Computed values

## Zr(NEtMe)4 adsorbed on α-cristobalite SiO2(101) with 4.9 single silanols per nm², coverage 0.61 per nm², intact
r2SCAN+rVV10 results
remark: this method missed its lab check; at best metastable, as a reacted form is lower in r2SCAN+rVV10
E_ads (negative for stable adsorption): -1.15 eV

## Si2Ti (space group Fddd, orthorhombic), random vacancies on the Si sublattice, 6.2 per 100 lattice sites, or 9% of the Si sites, atoms at rest, averaged over directions
LDA + Kubo-Greenwood on PBEsol geometries results
remark: not checked against measurements
residual (zero-temperature) resistivity: 109 μΩ cm
specific residual resistivity of the defects ρ0/c: 18 μΩ cm per % of sites

## HfO4Zr (space group Pc, monoclinic), substitutional titanium on the hafnium site next to the hydrogen interstitial, an ordered alloy, in its lowest form at each charge
DD-r2SCAN results
remark: not checked against measurements
(0/2−) CTL above the VBM: 4.64 eV
∂(ε(0/-2) − E_VBM)/∂P: 10 meV/GPa
rate of change with pressure of EC − ET for the (0/-2) level: 3 meV/GPa

## tetragonal (P42/nmc) Hf0.5Zr0.5O2 with Ni on 6.25% of the cation sites and compensating vacancies on 3.12% of the O sites, stress-free, one quasi-random Hf15Zr15Ni2O62 cell
DFT (PBEsol) results
remark: the same calculation in r2SCAN+rVV10 missed its lab check
energy difference from the polar Pca2_1 phase, E − E(Pca2_1): 1.0 meV per formula unit

## reaction H3PO4 + Ge(OH)3(OGeF(OH)2) → P(O)(OH)2(OGeF(OH)2) + Ge(OH)4 in water, undissociated molecules at 1 mol/L in pure water, no explicit solvent
DLPNO-CCSD(T)/CBS//B3LYP-D4 plus ωB97M-V/SMD solvation results
remark: checked against only a few measurements
ΔG of reaction (25 °C): 3.0 kJ/mol

## gaseous Sn(OH)2⁺, doublet, cation of: dihydroxotin
ωB97X-D3(BJ) results
zero point energy (ZPE): 0.700 eV
min. harmonic vib. freq.: 162 cm^-1
max. harmonic vib. freq.: 3810 cm^-1

## atomic C overlayer on Si-terminated IrSi(011), with axes b < a < c, 1.57 nm² cell
rev-vdW-DF2 results
Φ at 0.6 adsorbates per nm²: 5.01 eV
mean atoms-in-molecules (Bader) net charge per adsorbate at 0.6 per square nanometre: -1.60 e
Φ at 2.5 adsorbates per nm²: 5.16 eV
mean atoms-in-molecules (Bader) net charge per adsorbate at 2.5 per square nanometre: -1.61 e

## polar orthorhombic HfO2 with Ce substituting for 6.25% of the cations, (111) film at +1% biaxial strain, one quasi-random Hf30Ce2O64 cell, uniform polarization reversal with the polar and spacer layers swapping roles
HSE06 on r2SCAN+rVV10 geometries results
remark: not checked against measurements; may be too low, as this method's own top may lie elsewhere; another path to the same state is lower
ΔEsw (switching barrier): 35.3 meV per formula unit

## non-crystalline Si3N4 with 4.3 surface NH2 and 4.3 surface NH per square nanometer, reaction C5HF6O2* + H2 → Hhfac + H* at a full inhibitor layer of hexafluoroacetylacetone (enol) (bound by Hhfac + NH2* → C5HO2F6* + NH3; 1.7 per nm²), 1.16 nm² cell, gas at 10 Pa
transition-state theory on HSE06-D3(BJ)//r2SCAN+rVV10 results
remark: r2SCAN+rVV10 missed its lab check on layers' densities and losses; its edge-sharing tetrahedra may be unusually reactive; one patch of a glass that a learned potential made; the slab has a lower form
log10 of the net turnover frequency in s⁻¹ at 150 °C, neglecting competing reactions: -22.7
log10 of the net turnover frequency in s⁻¹ at 250 °C, neglecting competing reactions: -18.0
log10 of the net turnover frequency in s⁻¹ at 350 °C, neglecting competing reactions: -14.8
log10 of the net turnover frequency in s⁻¹ at 450 °C, neglecting competing reactions: -12.5

## amorphous Al2O3 with 7.2 OH per nm², reaction [C6H5N]H* + Mo(NtBu)2(NMe2)2 → [C6H5N]Mo(NtBu)2(NMe2)* + HNMe2 (Mo(NtBu)2(NMe2)2 = bis(tert-butylimido)bis(dimethylamido)molybdenum) at a full inhibitor layer of aniline (bound by aniline + OH* → C6H6N* + H2O; 4.5 per nm²), less one molecule per cell,, 1.11 nm² cell
HSE06-D3(BJ)//r2SCAN+rVV10 results
remark: not checked against measurements; crowded by its periodic images; one patch of a glass that a learned potential made; the slab has a lower form
activation barrier relative to the adsorbed state: 2.77 eV

## bare Cu(111), C atom (in C2H5Zn; bonded to 3 H and C) of reacted ZnEt2 (split into C2H5Zn (on Cu) and C2H5 (on Cu)), coverage 0.67 per nm²
r2SCAN ΔSCF on r2SCAN+rVV10 geometries results
remark: not checked against measurements; other products may be lower
C 1s binding energy shift relative to C bonded to 3 H and C in gas-phase diethylzinc, after adding the work function of the adsorbate-free surface: -1.21 eV
initial-state part of the C 1s shift (relative to C bonded to 3 H and C in gaseous ZnEt2, after adding the adsorbate-free surface's work function): 0.57 eV
final-state (screening) part of the C 1s shift (relative to C bonded to 3 H and C in gaseous ZnEt2, after adding the adsorbate-free surface's work function): -1.78 eV

## TiO2 in non-crystalline form, one Ne atom, at one cell's lowest site, centred 2.58 Å from the nearest atom of the undisturbed glass, closest contact Ne to O 2.65 Å, at rest
r2SCAN+rVV10 results
remark: a learned potential made the glass
Bader atomic charge Q(Ne): -0.03 e
maximum atomic displacement of the glass: 0.08 Å
ΔE_strain of the amorphous host: 0.02 eV

## SrTiO3 in the perovskite structure with 4 Y and 4 Al substituting for Sr and Ti, respectively, per 8 f.u., one quasi-random cell, stress-free, space group P1, pseudocubic axes a ≤ b ≤ c
DFT (PBEsol) results
remark: not checked against measurements; the cell is polar, so this may be a frozen ferroelectric's response; omits the quantum motion that keeps real SrTiO3 non-polar; includes local shifts around the defects
ionic dipole moment per unit volume from formal charges: 1.9 μC/cm²

## CW (space group P-6m2, hexagonal), substitutional molybdenum on the tungsten site, rich limits set by the pure elements or spontaneous vacancies, ignoring other compounds
RPBE on r2SCAN geometries results
remark: not checked against measurements
E_sol(Mo), W-rich, μ_Mo = E_bulk(Mo): 0.04 eV
E_sol(Mo), C-rich, μ_Mo = E_bulk(Mo): -0.36 eV

## bare (110) face of tungsten, reaction C4H12NSi* + H2O → C4H13NSi + OH* at a full inhibitor layer of bis(dimethylamino)dimethylsilane (bound by SiMe2(NMe2)2 → SiC4H12N* + C2H6N*; 1.3 per nm²), 1.48 nm² cell
optB88-vdW//r2SCAN+rVV10 results
remark: r2SCAN+rVV10 missed its lab check on layers' densities and losses
net reaction energy with reactants and products at infinite separation: 1.09 eV
reaction energy from the separated reactants to the separated products, with the surface annealed: 0.95 eV

## gaseous CuCl(CNMe)⁺, doublet, cation of: chloro(methyl isocyanide)copper
ωB97X-D3(BJ) results
R_Cu–Cl: 2.057 Å
copper–carbon distance (centre to ligand): 1.935 Å
θ_C-Cu-Cl: 158 degrees

## gas-phase reaction NbH3Cp2 → NbHCp2 + H2
r2SCAN-D4//PBE0-D3(BJ) results
remark: not checked against measurements
ΔHr(T = 298 K): 89.9 kJ/mol

## YAG (Al5O12Y3) (space group Ia-3d, cubic), copper interstitial, in the growth that favours it most, with chemical potentials relative to the elements of 0 eV for Cu
r2SCAN with HSE06 band edges + a polaron self-interaction correction results
remark: a lower state may be missing; not checked against measurements
defect formation energy of the 0 charge state for EF at the valence band edge: 6.38 eV

## gas-phase reaction Mo(EtCp)2H2 + NH3 → Mo(EtCp)H2(NH2) + EtCpH
transition-state theory on ωB97M(2)//PBE0-D3(BJ) results
remark: not checked against measurements; the saddle lies below the separated products; the barrier from the reactants' complex may be much higher
log10 of the pseudo-first-order rate constant in s⁻¹ at 100 Pa of co-reactant and 200 °C: -21.5
log10 of the pseudo-first-order rate constant in s⁻¹ at 100 Pa of co-reactant and 300 °C: -17.4
log10 of the pseudo-first-order rate constant in s⁻¹ at 100 Pa of co-reactant and 400 °C: -14.5

## reaction between HCl and In(OH)2(OInF(OH)(H2O))(H2O) in water yielding InFCl(OH)(H2O) and In(OH)3(H2O), undissociated molecules at 1 mol/L in pure water, no explicit solvent
PBE0-D3(BJ)/SMD//B3LYP-D4 results
remark: checked against only a few measurements
ΔG of reaction (25 °C): -49.9 kJ/mol

## amorphous InGaO_x (In/Ga = 1/2), O atom (bonded to 2 In and 2 Ga; 3.77 Å from the defect) at an O vacancy holding one H (charge +1; as H on metal; the missing O was bonded to 4 In; nearest metals In at 2.1 Å, In at 2.2 Å, In at 2.3 Å, Ga at 3.3 Å and In at 3.6 Å)
r2SCAN meta-GGA results
remark: such values missed their lab check; a learned potential made the glass
electric quadrupole coupling constant C_Q of the O-17 nucleus: 2.95 MHz
η (EFG): 0.31

## tetragonal (P42/nmc) HfO2 with Zr on 50% of the cation sites, with the dopants filling adjacent cation planes in turn, normal to the polar phase's b axis, stress-free, Hf16Zr16O64 cell
r2SCAN+rVV10 results
remark: not checked against measurements
mean electronic dielectric constant: 4.94

## Ruddlesden–Popper (RP) compound Ca3Sn2O7, stress-free
DFT (PBEsol) results
remark: not checked against measurements
energy relative to 2 perovskite CaSnO3 + 1 rock-salt CaO: 73.6 meV per formula unit

## an O vacancy near the interface of amorphous HfO2 on amorphous Al2O3, 5.5 Å into the amorphous HfO2 from interface 1, total charge +2, reaction: H in the O vacancy + H on a nearby anion → the vacancy + H2
HISS + transition-state theory with a kT/h prefactor results
remark: one path at one site in one model; the reactants have a lower arrangement; not checked against measurements
log10(kf/s⁻¹) with zero-point energy correction at 125 °C: 9.9
log10(kf/s⁻¹) with zero-point energy correction at 400 °C: 11.4